| Formula | Space group | Method | Result |
|---|---|---|---|
| monoclinic Cr(BF4)2 | No. 12 | r2SCAN+U+rVV10 | principal component of the electric field gradient at the chromium site 8.87 ×10²¹ V/m²; chromium electric field gradient (EFG) asymmetry parameter 0.41; absolute value of the nuclear quadrupole coupling constant of chromium 32.2 MHz; highest Cr NQR frequency 16.5 MHz; principal component of the electric field gradient at the boron site -0.77 ×10²¹ V/m²; boron electric field gradient (EFG) asymmetry parameter 0.80 |
| hexagonal CaAg6Ga4 | No. 187 | r2SCAN meta-GGA | principal component of the electric field gradient at the calcium site -0.69 ×10²¹ V/m²; calcium electric field gradient (EFG) asymmetry parameter 0.00; absolute value of the nuclear quadrupole coupling constant of calcium 0.678 MHz; highest Ca NQR frequency 0.145 MHz |
| orthorhombic Bi2TeO6 | No. 64 | r2SCAN meta-GGA | principal component of the electric field gradient at the bismuth site -30.1 ×10²¹ V/m²; bismuth electric field gradient (EFG) asymmetry parameter 0.12; absolute value of the nuclear quadrupole coupling constant of bismuth 307 MHz; highest Bi NQR frequency 51.2 MHz; principal component of the electric field gradient at the tellurium site -26.7 ×10²¹ V/m²; tellurium electric field gradient (EFG) asymmetry parameter 0.00 |
| spinel NiRh2S4 | - | r2SCAN meta-GGA | principal component of the electric field gradient at the sulfur site 0.21 ×10²¹ V/m²; sulfur electric field gradient (EFG) asymmetry parameter 0.52; absolute value of the nuclear quadrupole coupling constant of sulfur 0.357 MHz; highest S NQR frequency 0.186 MHz |
| orthorhombic RhAu2Zn2 | No. 65 | r2SCAN meta-GGA | principal component of the electric field gradient at the rhodium site 2.87 ×10²¹ V/m²; rhodium electric field gradient (EFG) asymmetry parameter 0.41; principal component of the electric field gradient at the zinc site 1.47 ×10²¹ V/m²; zinc electric field gradient (EFG) asymmetry parameter 0.02; absolute value of the nuclear quadrupole coupling constant of zinc 4.34 MHz; highest Zn NQR frequency 1.30 MHz |
| hexagonal LiAgC2 | No. 187 | r2SCAN meta-GGA | principal component of the electric field gradient at the lithium site 0.24 ×10²¹ V/m²; lithium electric field gradient (EFG) asymmetry parameter 0.00; absolute value of the nuclear quadrupole coupling constant of lithium 0.233 MHz; highest Li NQR frequency 0.116 MHz; principal component of the electric field gradient at the silver site -35.7 ×10²¹ V/m²; silver electric field gradient (EFG) asymmetry parameter 0.00 |
| orthorhombic CaAlGe | No. 62 | r2SCAN meta-GGA | principal component of the electric field gradient at the calcium site 0.30 ×10²¹ V/m²; calcium electric field gradient (EFG) asymmetry parameter 0.70; absolute value of the nuclear quadrupole coupling constant of calcium 0.297 MHz; highest Ca NQR frequency 0.060 MHz; principal component of the electric field gradient at the aluminum site 0.87 ×10²¹ V/m²; aluminum electric field gradient (EFG) asymmetry parameter 0.46 |
| rhombohedral RbGeBr3 | No. 160 | r2SCAN+rVV10 | principal component of the electric field gradient at the rubidium site 0.39 ×10²¹ V/m²; rubidium electric field gradient (EFG) asymmetry parameter 0.00; absolute value of the nuclear quadrupole coupling constant of rubidium 1.25 MHz; highest Rb NQR frequency 0.623 MHz; principal component of the electric field gradient at the germanium site -2.46 ×10²¹ V/m²; germanium electric field gradient (EFG) asymmetry parameter 0.00 |